## orthorhombic IrNiSi<sub>2</sub> in Pmc2<sub>1</sub>, (010) slab, 6.0 Å thick layer
GGA-PBE results
mean distance to the closest neighbouring atom: 2.299 Å
slab thickness between the outermost nuclei: 4.836 Å
minimum distance between any two atoms: 2.298 Å